- substitutional Ag on the Si site 4.6 Å below the Si/Ti-terminated C54-TiSi2(131) surface, crystal axes a, b, c in order of increasing length: RPBE on rescaled rev-vdW-DF2 geometries (remark: the same calculation in rev-vdW-DF2 missed its lab check on pure metals) E_sub (Ag replacing Si, solid Ag and Si as references) 2.27 eV